Calculated properties

[LDA] (100) ordered Ge0.5Si0.5O2 surface in P-421m, No. 113, slab thickness = 8.5 Å: ionization potential = 8.7 eV
[r2SCAN+D3(BJ)-ATM] ScSbTe3 in P2/m, No. 10, 2D sheet, number of layers: 3: ionization potential = 5.4 eV
[LDA] (001) magnesium metagermanate surface in C2/m, No. 12, slab thickness = 17.8 Å: ionization potential = 7.3 eV
[PW91] Bi2Sb2S3Te3, 2D sheet: ionization potential = 5.6 eV
[HSE06@PBE] (110) zinc-blende Si0.5Ge0.5 surface, 5.9 Å layer with hydrogen surface passivation: ionization potential = 5.0 eV
[r2SCAN+rVV10] boron nitride in Fmm2, No. 42, 2D sheet, number of layers: 4: ionization potential = 5.9 eV
[PBEsol] argutite (germanium oxide), (110)-oriented surface, slab thickness = 9.4 Å: ionization potential = 7.7 eV
[r2SCAN+D3(BJ)] 4H-PbI2 in P63mc, sheet, 1 layer: ionization potential = 6.6 eV
[PBE+D3(BJ)] indium monosulfide in R3m, No. 160, 2D sheet, 1-layer: ionization potential = 6.4 eV
[PBEsol] calcium fluoride, slab cut parallel to the (111) plane, thickness ~13 Å, Br replacing the outermost F atoms: ionization potential = 7.5 eV
[PBEsol+D3] TlGaSeTe in R3m, No. 160, 2D sheet, number of layers: 2 (remark: doubtful): ionization potential = 4.2 eV
[HSE06@PBE] Al4P2AsSb in Cm, (010) surface, 4.1 Å film: ionization potential = 6.1 eV
[rev-vdW-DF2] (001) scheelite lanthanum niobate surface, slab thickness = 5.9 Å: ionization potential = 7.0 eV
[HSE06@PBE] (11-20) ordered Cs0.5Na0.5Cl surface in R-3m, No. 166, slab thickness = 8.9 Å: ionization potential = 6.9 eV
[HSE06@PBE] Li2O in Fm-3m, (110) surface, 11.5 Å film: ionization potential = 6.1 eV
[PBE] (001) GeSi2 surface in C2/m, No. 12, 4.5 Å layer with hydrogen surface passivation: ionization potential = 5.1 eV
[HSE06@PBE] InGaSSe in P3m1, sheet, 1 layer: ionization potential = 6.3 eV
[PBE+D3(BJ)] HfSnS4 in C2/m, sheet, 2 layers: ionization potential = 6.5 eV
[PBE+D3(BJ)] Ga6Te3SeS2, 2D sheet (remark: doubtful): ionization potential = 5.5 eV
[PBE+D4] BaS2 in C2/c, (010) surface, 9.6 Å film: ionization potential = 4.4 eV
[HSE06@PBE] (11-20) ordered Cd0.5Zn0.5Se surface in R3m, No. 160, slab thickness = 4.2 Å: ionization potential = 6.5 eV
[vdW-DF-C09] (110) rubidium auride surface in Pm-3m, No. 221, slab thickness = 14.8 Å: ionization potential = 2.9 eV
[PBE] hexagonal CsMgCl3 in P63/mmc, (11-20) surface, 14.9 Å film: ionization potential = 6.8 eV
[HSE06] alpha-cristobalite SiO2 in P41212, (100) surface, 5.0 Å film: ionization potential = 9.9 eV [expt.: SiO2 (amorphous): ionisation energy 9.4 eV]
[AM05] (11-20) ordered Cd0.5Zn0.5S surface in P3m1, No. 156, slab thickness = 4.0 Å: ionization potential = 6.3 eV
[PBE+D3(BJ)] BiAlS3 in P3m1, No. 156, 2D sheet, number of layers: 2 (remark: doubtful): ionization potential = 4.0 eV
[r2SCAN] zirconium oxide, slab cut parallel to the (100) plane, roughly 10 angstroms thick: ionization potential = 7.6 eV
[PBE] (11-20) GaAlAsSb surface in P3m1, No. 156, slab thickness = 4.2 Å: ionization potential = 5.4 eV
[SCAN] BiSbSeTe2, 2D sheet: ionization potential = 5.3 eV
[PBE0@PBE] (11-20) MgZn2S2Se surface in P3m1, No. 156, slab thickness = 7.8 Å: ionization potential = 7.2 eV
[HSEsol] (010) ordered In0.75Ga0.25N surface in Cm, No. 8, slab thickness = 5.2 Å: ionization potential = 6.0 eV
[PBE0@PBE] (010) ordered Ga0.8Al0.2As surface in Cm, No. 8, slab thickness = 6.1 Å: ionization potential = 5.8 eV